Experiment gives unstrained C (diamond, Fd-3m) a hole mass of 0.75 m_e (Hall effective mass). PBEsol gives BC8 C (+2.4% (110) biaxial strain, out-of-plane dimension fixed) a harmonic mean of the directional hole effective masses of 0.496 m_0, a strain-induced change in total energy of 21.48 meV/atom and a mean biaxial stress (tension positive) of 24.92 GPa.
optB86b-vdW predicts that Ca2O6SnTi (Pmm2) (remark: doubtful) has a harmonic mean of the directional hole effective masses of 1.601 m_0.
PBE gives S3SnSr (P63mc) (remark: doubtful: the gap is so narrow that the bands may be inverted) a harmonic mean of the directional hole effective masses of 0.713 m_0.
revTPSS predicts that Ag2O3Te (Pma2) has a harmonic mean of the directional hole effective masses of 1.539 m_0.
PBEsol gives a sheet of In3GaS4 (+0.5% biaxial strain in its plane) (remark: doubtful) a harmonic mean of the directional hole effective masses of 5.715 m_0.
r2SCAN gives K2PtC2 (P-3m1) (+2% uniaxial strain along [11-20]) (remark: doubtful) a harmonic mean of the directional hole effective masses of 0.474 m_0.
LDA gives CO2 (P6222) (remark: doubtful) a harmonic mean of the directional hole effective masses of 1.633 m_0.
PBEsol predicts that C3GeO8 (C2) (biaxial ε∥ = +1.5%, (001) plane) has a harmonic mean of the directional hole effective masses of 2.029 m_0, a strain-induced change in total energy of 1.586 meV/atom and a mean biaxial stress (tension positive) of 2.420 GPa.
vdW-DF-cx predicts that ClITl2 (Amm2) has a harmonic mean of the directional hole effective masses of 0.369 m_0.
RPBE gives Cl2Pb (Fm-3m) a harmonic mean of the directional hole effective masses of 1.753 m_0.
GFN1-xTB (tight binding) predicts that a free-standing 2D crystal of MoSe4W has a harmonic mean of the directional hole effective masses of 0.956 m_0.
PBEsol predicts that AlInN2 (Cm) (biaxial ε∥ = +0.8%, (001) plane) has a harmonic mean of the directional hole effective masses of 0.462 m_0, a strain-induced change in total energy of 1.388 meV/atom and a mean biaxial stress (tension positive) of 2.147 GPa.